First-principles data

When MgZnPbTiO₆ (R3, no. 146) (cell parameters taken from MgZnPbMnO₆) is calculated with r²SCAN (remark: doubtful), the hole eff. mass (directional harmonic avg.) is 1.903 mₑ.
We ran rVV10 on C₇H₉NO₂S (P1, no. 1) (under 1 GPa pressure) (remark: doubtful: the cell isn't fully relaxed) and found that its hole eff. mass (directional harmonic avg.) is 2.775 mₑ.
When MgSnO₂ (Pmmn, no. 59) is calculated with revTPSS, the hole eff. mass (directional harmonic avg.) is 0.706 mₑ.
When Y₂LuScS₆ (C2/m, no. 12) is calculated with r²SCAN, the hole eff. mass (directional harmonic avg.) is 0.652 mₑ.